Calculated properties

| Crystal | Space group | Functional | Result |
|---|---|---|---|
| monoclinic CdPt(PO$_4$)$_2$ | C2/m, no. 12 | r2SCAN | 4d orbital population per Cd atom (occupied states) 9.9; VBM-referenced center of mass of the occupied Cd 4d partial DOS -6.72 eV; 5d orbital population per Pt atom (occupied states) 7.6; VBM-referenced center of mass of the occupied Pt 5d partial DOS -3.88 eV; 3p orbital population per P atom (occupied states) 1.1; VBM-referenced center of mass of the occupied P 3p partial DOS -5.86 eV |
| orthorhombic CsK$_2$LiH$_4$ | Cmcm, no. 63 | r2SCAN | 5p orbital population per Cs atom (occupied states) 6.0; VBM-referenced center of mass of the occupied Cs 5p partial DOS -8.03 eV; 3p orbital population per K atom (occupied states) 6.0; VBM-referenced center of mass of the occupied K 3p partial DOS -12.77 eV; 1s orbital population per H atom (occupied states) 1.6; VBM-referenced center of mass of the occupied H 1s partial DOS -0.53 eV |
| cubic Sc$_{12}$Pd$_6$Bi | Im-3, no. 204 | r2SCAN | 3d orbital population per Sc atom (occupied states) 1.8; band center ε_3d − E$_F$ of occupied Sc states -1.57 eV; 4d orbital population per Pd atom (occupied states) 9.2; band center ε_4d − E$_F$ of occupied Pd states -3.88 eV; 6s orbital population per Bi atom (occupied states) 1.7; band center ε_6s − E$_F$ of occupied Bi states -11.86 eV |
| sodium cerium cobalt fluoride (Na2CeCo3F12) | R-3m, #166 | r²SCAN+U | 5d orbital population per Ce atom (occupied states) 1.2; VBM-referenced center of mass of the occupied Ce 5d partial DOS -4.20 eV; 4f orbital population per Ce atom (occupied states) 0.8; VBM-referenced center of mass of the occupied Ce 4f partial DOS -3.10 eV; 3d orbital population per Co atom (occupied states) 7.1; VBM-referenced center of mass of the occupied Co 3d partial DOS -2.45 eV |